Simulation summary

1. CsZnAs (P4/nmm): BEEF-vdW min. optical phonon freq. at Γ (imag. as negative) 47.68 cm-1
2. Zr2VAl3 (R-3m): r2SCAN density of states within about 0.2 eV of the Fermi energy 0.739 states/eV per atom, spin polarisation in the vicinity of the Fermi level -1.39 %, maximum local spin moment 1.323 Bohr magnetons
3. Ni2AlSi (Fm-3m), fixed Ru2AlSi cell: PBEsol (remark: without LO-TO splitting) highest phonon wavenumber at q = 0 (without LO–TO splitting) 264 cm-1
4. Hf2RuN3 (Immm), fixed Hf2NbN3 cell: r2SCAN ⟨dNN⟩ 2.212 Å, average Ru-site bond length (6 nearest neighbors) 2.274 Å
5. Ru3CuAl2 (P3m1): PET-OMAD-S (machine-learned potential) mean atomic volume 13.6 Å3/atom
6. ZrMoN2 (Pmmn), fixed ZrTiN2 cell: PBEsol density of states within about 0.2 eV of the Fermi energy 0.574 states/eV per atom
7. SrNi2Ge2 (I4/mmm): r2SCAN mean atomic volume 17.8 Å3/atom
8. LaFBr2 (P63/mmc), +0.75% uniaxial strain along [11-20]: HSE06+D3 (remark: doubtful: the cell may not be fully relaxed) calculated direct band gap 5.097 eV
9. InGaSSe (P63mc): SG4 (remark: doubtful: it includes the strain energy of another functional's geometry) ΔEf -0.47 eV per atom
10. Sn2PtS3Se3 (Cm), at 2 GPa: rVV10 mean atomic volume 22.5 Å3/atom
11. Ni3N (P6322): AM05 mean atomic volume 9.5 Å3/atom
12. Rb2InBiI6 (R3): r2SCAN min. optical phonon freq. at Γ (imag. as negative) 23.76 cm-1